formula & system & theory & remark & result \\
\hline
Cu(111) (clean surface) & reaction [C4H9S]* + Ru(EtCp)(dmpd) → dmpd* + [C4H9S]Ru(EtCp) (Ru(EtCp)(dmpd) = (2,4-dimethylpentadienyl)(ethylcyclopentadienyl)ruthenium) at a full inhibitor layer of butanethiol (bound by BuSH → C4H9S* + ½ H2; 6.1 per nm²), simulation cell cross-section 1.48 nm² & rev-vdW-DF2//r2SCAN+rVV10 & not checked against measurements; a surface atom is drawn up, over an unknown barrier; an inhibitor lifts off the surface, over an unknown barrier; from a constrained structure, not a true saddle; its electronic state is in doubt & TS energy relative to separated reactants 4.36 eV; activation energy Ea referenced to the adsorbed state 4.76 eV \\
clean TiC(100) surface & reaction MoOCl4 → MoCl4* + O*, 1.21 nm² supercell, gas pressure 10 Pa & transition-state theory on rev-vdW-DF2//r2SCAN+rVV10 & this method missed its lab check on sticking probabilities; with estimated vibrations & log10 of the net turnover frequency in s⁻¹ at 150 °C, neglecting competing reactions -7.1; log10 of the net turnover frequency in s⁻¹ at 250 °C, neglecting competing reactions -3.3; log10 of the net turnover frequency in s⁻¹ at 350 °C, neglecting competing reactions -0.7; log10 of the net turnover frequency in s⁻¹ at 450 °C, neglecting competing reactions 1.1 \\